DFT results

Compound & Case & Functional & Remark & Result \\
\hline
neutral P atom interacting with a neutral Ge atom in vacuum & lowest-lying state found, measured from the free-atom dissociation limit & scalar-relativistic CCSD(T) & not checked against measurements & interatomic potential energy U(r) at r = 1.8 Å -1.945 eV; interatomic potential energy U(r) at r = 2 Å -2.959 eV \\
single water molecule incorporated molecularly or as two hydroxyl groups in amorphous indium gallium zinc oxide (In:Ga:Zn = 2:3:1) & at a site beside a void where it rests at charge 0 as two hydroxyls, with O bonded to Ga at 2.08 Å, In at 2.20 Å, In at 2.36 Å, and O bonded to In at 2.11 Å, In at 2.22 Å, Fermi level at the conduction band minimum, against water vapour & HSE06 & a learned potential made the glass; not checked against measurements, and a related check on crystals missed; without dispersion; one site in one model & formation energy of the defect in the 0 charge state -0.61 eV \\
an adatom of Sb on free-standing monolayer 2H-WSe2 & - & r²SCAN+rVV10 with spin–orbit coupling & such values missed their lab check & transition level ε(+/0) measured from the VBM -0.18 eV; transition level ε(+/0) measured down from the CBM 1.59 eV; position of the +1/0 defect transition level relative to E_vac -5.27 eV; transition level ε(0/-) measured from the VBM 1.58 eV; transition level ε(0/-) measured down from the CBM -0.17 eV; position of the 0/-1 defect transition level relative to E_vac -3.50 eV \\
CH3NCH adsorbed on Si-terminated IrSi(011) (axes b < a < c) & - & r²SCAN+rVV10//rev-vdW-DF2 & the same calculation in rev-vdW-DF2 missed its lab check & ΔE_form with CH4, NH3 and H2 gases as the energy reference 1.61 eV \\
first intermediate in Ge–O bond rupture by aqueous HF2⁻ attack on a Ge(OH)2F–OGe(OH)3 cluster representing GeO2 & 3 further explicit waters, etchant at 1 mol/L, associative path; at this point: adduct & ωB97M-V/SMD//B3LYP-D4 & - & Wiberg bond index of the Ge–O bond to the leaving group 0.67; IAO charge on the central Ge atom 1.80 e; leaving O atom charge (IAO) -0.92 e \\
isolated slab with 6 metal-atom layers built from bulk P42/nmc ZrO2 in the (112) orientation & indexed with a = 3.6 Å, b = 3.6 Å, c = 5.2 Å, no adsorbates, symmetry imposed & LDA on r²SCAN+rVV10 geometries & not checked against measurements; keeps its phase only while its symmetry is held & surface energy γ (mean of both faces) 1.8 J/m^2; total energy relative to the bulk m-phase (P21/c) 736.7 meV per cation; magnitude of the vacuum-level offset between the two faces 0.00 eV \\
(001)Si/Al2O3 structure & model's 2 O atoms bonded to two Si and one Al in the amorphous Al2O3 in a stack & PBEsol on HSE06 geometries & atoms' shifts narrowly missed their lab check; one small model of the interface & avg. initial-state O 1s CLS vs. mean BE in the a-Al2O3 interior 1.53 eV; min. initial-state O 1s CLS (vs. a-Al2O3 interior average) 1.45 eV; O 1s ΔBE_max (initial state, vs. a-Al2O3 interior mean) 1.60 eV \\
the aqueous conversion of [Zn(C3H5NO2S)(H2O)2] (distorted trigonal bipyramidal, singlet, ligand bound by 1 amine N, 1 carboxyl O and 1 thiol S) to [Zn(C3H5NO2S)(H2O)3] (trigonal bipyramidal, singlet, ligand bound by 1 amine N and 1 thiol S) & balanced by liquid water; ligand, in any protonation state: L-cysteinate & LC-ωPBE-D3(BJ)/SMD//B3LYP-D4 with no outer waters & not checked against measurements & change in standard Gibbs free energy at 25 °C 12.8 kJ/mol \\
Si-CH3-terminated amorphous SiO2 (4.1 groups per nm²) & tricarbonyl(trimethylenemethane)ruthenium adsorbed, surface cell area 1.45 nm², p = 10 Pa & transition-state theory on rev-vdW-DF2//r²SCAN+rVV10 & not checked against measurements; one patch of a glass that a learned potential made; the slab may have a lower form & log10 of the equilibrium site occupancy (fraction of sites) by the intact molecule at 250 °C, neglecting reactions -9.1 \\
aluminum nitride (AlN) & aluminum–nitrogen divacancy (Vac_Al–Vac_N), charge -1, spin 1/2, about Cs symmetry, nucleus: Al with 4 N at 1.88 to 1.90 Å, 3.02 Å from the atom with the most spin, mean of 2 alike & PBEsol on HSE06 geometries & - & quadrupole coupling constant CQ(²⁷Al) -2.15 MHz; atomic spin population (Voronoi partitioning) 0.003 electrons \\
amorphous In-Ga-Zn oxide (In:Ga:Zn = 1:4:1) & metal with a share of the trapped electrons at interstitial H (charge -1; with two electrons trapped on metals) & HSE06 ΔSCF on r²SCAN geometries & not checked against measurements; a learned potential made the glass; without the cell's charged background, about 0.2 eV higher per unit of positive charge; some sites may ionize in a larger cell; most sites include a lasting rearrangement of the glass; most sites are probably less stable than at charge +1 & In 3d ⟨ΔEb⟩ over 9 In sites (zero at the mean In binding energy of the film without defects) -0.55 eV; In 3d CLS (min. of 9 In sites, site BE minus average In BE in the defect-free film) -0.99 eV; In 3d core-level binding energy shift relative to the In average in the defect-free film (maximum over 9 sites where the atom is In) -0.08 eV \\
uncharged aqueous species [Ti(C2H4NO2)(OH)3(H2O)] & distorted octahedral, singlet, ligand bound by 1 amine N and 1 carboxyl O; ligand, in any protonation state: glycinate & B3LYP-D4/C-PCM with no outer waters & - & Ti–O coordination distance for the bound carboxyl group 2.026 Å; Ti–N(amine) bond length 2.247 Å; shortest Ti–OH bond length 1.835 Å; maximum Ti–O bond length to a hydroxide ligand 1.852 Å; length of the Ti–O(aqua) bond 2.289 Å \\
the transition state of the gas-phase silylation TiCl4 + Si2H6 → Ti(SiH3)Cl3 + SiH3Cl & singlet path & ωB97X-D3(BJ) & - & imaginary frequency magnitude 301 cm-1; bond length d_Ti–Si of the additional bond between the two reacting species 3.10 Å; MBO of the extra Ti–Si bond between the two reactants 0.20; net Hirshfeld charge on the first reactant moiety -0.13 e \\
surface reaction Pt(CH3)2(ads) + O(ads) → Pt(CH2)(CH3)(ads) + OH(ads) on Pt(111) & - & r²SCAN+rVV10//rev-vdW-DF2 & this method puts whole depositions too far uphill & surface reaction energy ΔE, each adsorbate in its own cell -0.36 eV \\
Mn at the Σ3 (112)[1-10] coherent twin boundary in bcc Mo & Mo-site substitution, solute areal density 1.37 nm⁻² & PBEsol & the functionals differ on the solute's moment & Mn dopant magnetic moment 2.32 μB \\
polar o-phase (Pca21) HfO2 (111) film with 5 layers of metal ions and vacuum on both sides & polar axis [001], no adsorbates & PBEsol on r²SCAN+rVV10 geometries & not checked against measurements; includes the effect of the field from its faces' net charge & surface excess energy per unit area relative to the parent crystal, averaged over both sides 1.422 J/m^2; total energy relative to the bulk m-phase (P21/c) 458.7 meV per cation \\
adsorbate-free β-Si3N4(0001) & C atom (in C5H7O2; bonded to H and 2 C, and to Si of the surface) of reacted acetylacetone (enol) (split into C5H7O2 (on N and Si) and H (on N)), adsorbed at a surface density of 0.67 × 10¹⁴ per cm² & HSE06 ΔSCF on r²SCAN+rVV10 geometries & not checked against measurements; the surface is metastable, as it has a lower form; other products may be lower & C 1s core-level shift (CLS) referenced to the C with H and 2 C as bonded neighbors in an isolated Hacac molecule -0.26 eV \\
amorphous InGaZnO_x (In/Ga/Zn molar ratio 3/2/1) & O atom (bonded to 2 In and 1 Ga at 1.82 to 2.22 Å), non-defective cell, melt-quench realization 2 & LAK on r²SCAN geometries & such values missed their lab check; a learned potential made the glass & ¹⁷O quadrupolar coupling constant C_Q 4.28 MHz \\
interstitial F in amorphous In-Zn oxide (In:Zn = 2:1) & at a site where it rests at charge -1 as a fluoride ion, with F bonded to In at 2.08 Å, In at 2.12 Å, Fermi level at the conduction band minimum, against ½F2 & DD-PBE0 & a learned potential made the glass; not checked against measurements; one site in one model & formation energy of the defect in the -1 charge state -3.47 eV \\
Al2O3/InP(001) stack (In-terminated substrate) & model's only O atom bonded to one Al and one In in the amorphous Al2O3 in a stack & PBEsol on HSE06 geometries & atoms' shifts narrowly missed their lab check; one small model of the interface & initial-state O 1s chemical shift referenced to the mean peak position inside the amorphous Al2O3 layer -0.01 eV \\
corundum-type gallia & bromine substitutional on oxygen (Br_O), using elemental reference phases for the atomic chemical potentials & rev-vdW-DF2 with HSE06 band edges & not converged with the cell's size; not checked against measurements & defect formation enthalpy with the Fermi energy at midgap 5.30 eV; energetically most favorable charge state, Fermi level halfway between VBM and CBM 1 e \\
gas-phase dissociative electron attachment e⁻ + GeMeEt → GeEt⁻ + CH3 & - & CCSD(T)//ωB97X-D3(BJ) & not checked against measurements & 0 K thermochemical limit for the reaction 1.85 eV \\
zb-Al0.67Sc0.33N supercell with Zn substituted at 12.5% of the cation positions and 4.17% of the N positions emptied to compensate & 0 GPa, Al26Sc16Zn6N46 quasirandom supercell, single configuration & r²SCAN+rVV10 & not checked against measurements & energy relative to the wurtzite-type (B4) structure 106.9 meV per formula unit \\
CH3I surface species on a CoSi2(111) slab with silicon termination & - & rev-vdW-DF2 & this method missed its lab check on binding energies & harmonic-oscillator adsorption free energy at 10 Pa, 200 °C 0.67 eV; harmonic-oscillator adsorption free energy at 10 Pa, 300 °C 0.89 eV; harmonic-oscillator adsorption free energy at 10 Pa, 400 °C 1.10 eV \\
twofold-coordinated N with a dangling bond (bonded to two Si) near the Si3N4/Si(001) interface & 0.0 Å into the Si from interface 2, total charge +1, reaction: among the atoms of N-H + H in a bond of the channel, a step that breaks Si-H and Si-H and forms Si-Si and N-H & HSE06 & one path at one site in one model; a more direct path may be much lower; the reactants have a lower arrangement; this method missed its lab check & forward barrier height 0.53 eV \\
gaseous Mo(cod)(CO) & name: carbonyl(1,5-cyclooctadiene)molybdenum & PBE0-D3(BJ)//ωB97X-D3(BJ) & - & electronic energy of the triplet state with respect to the singlet state 0.14 eV \\
amorphous Al2O3 on an amorphous InGaZnO4 substrate & O atom (bonded to 3 Al at 1.83 to 1.89 Å; 2.7 Å from the defect's centre; 1.3 Å into the amorphous Al2O3 from the interface) at Sn on Ga's site with added H (charge +2; 0.5 Å into the amorphous InGaZnO4 from the interface) in a stack & PBEsol ΔSCF on HSE06 geometries & atoms' shifts narrowly missed their lab check; one small model of the interface; includes a wider rearrangement of the stack; atoms move off their sites; the band offset between the layers probably has the wrong sign & O 1s core-electron binding energy shift (ΔCEBE), zeroed at the interior average of the amorphous InGaZnO4 film without the defect 0.20 eV; initial-state part of ΔEB(O 1s) w.r.t. the mean EB of interior sites in amorphous InGaZnO4 with the defect absent -1.08 eV; ΔBE(O 1s), final-state component, w.r.t. avg. BE inside defect-free a-InGaZnO4 1.28 eV \\
F–H bond scission in adsorbed HF on Rh(111) with a F precoverage of 13.9 × 10^14 cm⁻² & 1.01 nm² of surface per periodic cell & rev-vdW-DF2 & this method missed its lab check on clean surfaces' barriers; the top lies below the separated reactants or products & apparent activation energy relative to the gas-phase reactant 2.25 eV; transition-state destabilization relative to the clean surface, both energies referenced to the gas (positive = less stable) 1.86 eV \\
Cu2O(100) at a bridging OH coverage of 5.6 nm⁻² (a proxy for the native oxide on Cu) versus amorphous SiO2 at a surface OH coverage of 4.1 nm⁻² & initial uptake of MoCl5 after the inhibitor ethanol (100 Pa; a layer with a one-molecule gap in each cell wherever it stays), precursor partial pressure 10 Pa & transition-state theory on rev-vdW-DF2//r²SCAN+rVV10 (no better than guessing on published processes) & this method missed its lab check on sticking probabilities; first steps on ideal surfaces, not a film's selectivity; one patch of a glass that a learned potential made; the limits are for a further step that takes 1 s or no time; the slab has a lower form; this approach missed its lab check on selectivity; uptake on oxidised Cu is rough & lower limit of log10(uptake rate on oxidized Cu / uptake rate on SiO2) at 250 °C 0.5; lower limit of log10(uptake rate on oxidized Cu / uptake rate on SiO2) at 400 °C 0.4; log10 of the oxidized-Cu/SiO2 uptake rate ratio, upper limit, at 250 °C 1.7; log10 of the oxidized-Cu/SiO2 uptake rate ratio, upper limit, at 400 °C 1.6 \\
CH3N(CH2)CH3 adsorbate on Al-terminated γ-TiAl (110) & - & rev-vdW-DF2 & - & shortest adsorbate-to-substrate C–Al bond distance 2.06 Å; shortest adsorbate-to-substrate N–Al bond distance 2.08 Å; maximum C–N bond distance in the adsorbate 1.51 Å \\
an isolated pair of neutral O and Hg atoms & lowest electronic state found, classical scattering by the repulsive part of the potential, by centre-of-mass energy & scalar-relativistic r²SCAN & not checked against measurements & transport cross-section σtr at E = 100 eV 3.12 Å²; transport cross-section σtr at E = 300 eV 1.91 Å²; transport cross-section σtr at E = 1000 eV 0.991 Å²; transport cross-section σtr at E = 3000 eV 0.480 Å² \\
amorphous In-Zn mixed oxide with a molar In-to-Zn ratio of 1:2 & In atom (neighbours O at 2.13, 2.14, 2.16, 2.24, 2.28 and 2.29 Å; nearest metal Zn at 3.02 Å; 4.77 Å from the defect) at interstitial H (charge 0; as H on metal; nearest metals Zn at 1.7 Å, Zn at 1.8 Å, Zn at 2.5 Å, Zn at 3.1 Å and In at 3.3 Å) & LAK on r²SCAN geometries & a learned potential made the glass; the structure isn't a minimum in HSE06; the isotropic part lacks core polarization; this form is never the stable one in HSE06 & isotropic part of the ¹¹⁵In hyperfine tensor -49.1 MHz; principal value of A(¹¹⁵In) with the smallest magnitude -48.0 MHz; principal value of A(¹¹⁵In) with the second-largest magnitude -49.3 MHz; largest-magnitude principal value of the ¹¹⁵In hyperfine tensor -50.0 MHz \\